When interstitial phosphorus diffusion in ordered zinc-blende Si0.5Ge0.5 (q=+1) is calculated with RPA+ on r2SCAN's orbitals, the E_m (3D) is 0.46 eV.
We ran DFT-r2SCAN on Al on Si's site next to C on Si's site in β-Si3N4 in P63/m (remark: the host may rearrange around Al_Si–C_Si(+1)) and found that its ε(+/0) − E_v is -0.31 eV.